orthorhombic ScAl4As3Se3 (space group Pmm2) / rMS-RPBEl / ΔH_mix relative to Al5As3Se3 (Pmm2) and Sc5As3Se3 (Pmm2): 55.84 meV atom⁻¹